Simulation summary

amorphous ternary oxide containing gallium and zinc in a mole ratio of 5 to 1, Ga atom (bonded to 5 O at 1.87 to 2.01 Å), defect-free, melt-quenched sample 8
functional: r²SCAN with semicore states
remark: such values missed their lab check; a learned potential made the glass
C_Q(⁷¹Ga): 25.5 MHz